PbSiGe6 (space group Amm2), +1.6% strain along [010], no Poisson relaxation / DFT-PBE / E(ε) − E(0): 1.739 meV atom⁻¹ / axial stress under uniaxial loading (tensile positive): 1.512 GPa